Simulation summary

[ωB97M-V/SMD//B3LYP-D4] oxidation of Si(OSiH₃)₃-H at its Si-H bond by Br₂ in aqueous solution (Si native oxide cluster model), 3 further explicit waters, etchant at 1 mol/L, one-step oxidation (remark: this method missed its lab check): largest free energy barrier at 25 °C measured from the reactants or any preceding minimum = 63.9 kJ/mol, log10 of the Eyring rate constant per bond (s⁻¹) at 25 °C and 1 M etchant = 1.6, common logarithm of the per-bond second-order rate constant k2 in L mol⁻¹ s⁻¹ (Eyring theory, 25 °C, infinite dilution) = 1.6
[ωB97M-V/SMD//B3LYP-D4] aqueous oxidation of the Ge-Si bond of Ge(OH)-Si at a corner of a ten-atom cage cut from silicon and capped with H, as on a (111) face, with Si elsewhere (a cluster model of SiGe) by peracetic acid, 3 further explicit waters, etchant at 1 mol/L, multistep oxidation (remark: this method missed its lab check; ωB97M-V's barriers for Ge and SiGe are far above those from measured etch rates): largest free energy barrier at 25 °C measured from the reactants or any preceding minimum = 77.3 kJ/mol, log10 of the Eyring rate constant per bond (s⁻¹) at 25 °C and 1 M etchant = -0.7, common logarithm of the per-bond second-order rate constant k2 in L mol⁻¹ s⁻¹ (Eyring theory, 25 °C, infinite dilution) = -0.7
[ωB97M-V/SMD//B3LYP-D4] rupture of the Si–N linkage upon OH⁻ attack on SiF₃–NHSiH₃ (a molecular model of silicon nitride) in aqueous media, 6 further explicit waters, etchant at 1 mol/L, an alternative to the lowest path found, associative path (remark: this method missed its lab check; ωB97M-V's Si-N barriers are far below those from measured etch rates): largest free energy barrier at 25 °C measured from the reactants or any preceding minimum = 64.1 kJ/mol
[LC-ωPBE-D3(BJ)/SMD//B3LYP-D4] oxidation of the Si-Si linkage in Si(SiH₃)(OH)₂-SiH₃ (a molecular model of silicon) in aqueous media with H₂O₂ as the oxidant, no further explicit waters, etchant at 1 mol/L, one-step oxidation (remark: this method missed its lab check): largest free energy barrier at 25 °C measured from the reactants or any preceding minimum = 162.7 kJ/mol, log10 of the Eyring rate constant per bond (s⁻¹) at 25 °C and 1 M etchant = -15.7
[ωB97M-V/C-PCM//B3LYP-D4] hydrolytic cleavage of the zinc–tellurium bond of the ZnTe model compound Zn(OH)(H₂O)₂-TeH by H₃O⁺ in aqueous acid, 3 further explicit waters, etchant at 1 mol/L, hydrolysis (remark: this method missed its lab check; the metal has fewer neighbors than in many solids, so may react far more easily than its film; the metal may hold too few waters; ωB97M-V's barriers on metals are below measured ones): largest free energy barrier at 25 °C measured from the reactants or any preceding minimum = 44.4 kJ/mol, log10 of the Eyring rate constant per bond (s⁻¹) at 25 °C and 1 M etchant = 5.0
[ωB97M-V/C-PCM//B3LYP-D4] Si-Si bond oxidation by peracetic acid in water (Si cluster model Si(OH)₃-SiH₂F), 3 further explicit waters, etchant at 1 mol/L, multistep oxidation (remark: this method missed its lab check; a lower path may exist): largest free energy barrier at 25 °C measured from the reactants or any preceding minimum = 63.2 kJ/mol, log10 of the Eyring rate constant per bond (s⁻¹) at 25 °C and 1 M etchant = 1.7
[DLPNO-CCSD(T)/CBS//B3LYP-D4 plus ωB97M-V/SMD solvation] aqueous cleavage of the Si-Si bond of SiF3-SiH2CH3 (a cluster model of carbon-doped silicon) by water, 3 further explicit waters, in pure water, an alternative to the lowest path found, associative path (remark: this method missed its lab check; a structure keeps a stray imaginary mode): largest free energy barrier at 25 °C measured from the reactants or any preceding minimum = 151.7 kJ/mol
[r2SCAN-D4/SMD//B3LYP-D4] the aqueous cleavage of the Si-C bond of SiF3-C2H5 (a cluster model of a low-k film, as made or after a plasma) by HF2⁻, 3 further explicit waters, etchant at 1 mol/L, an alternative to the lowest path found, associative path (remark: this method missed its lab check): largest free energy barrier at 25 °C measured from the reactants or any preceding minimum = 105.5 kJ/mol